Calculations on Ti3VS8 in Immm with optB86b-vdW+SOC (remark: doubtful: it includes the strain energy of another functional's geometry) yield an energy of mixing from TiS2 and VS2 in the P42/mnm structure of 15.12 meV/atom.
Calculations on TiV3S8 in Immm with HSE (remark: doubtful: it includes the strain energy of another functional's geometry) yield an energy of mixing from TiS2 and VS2 in the P42/mnm structure of 8.994 meV/atom.